crystal	space group	theory	remark	formation energy per atom [eV/atom]
LaPt4Zn	F-43m, no. 216	BLYP	doubtful: it includes the strain energy of another functional's geometry	-0.81
Mg2ScPd	F-43m, no. 216	GGA-PBEsol	-	-0.39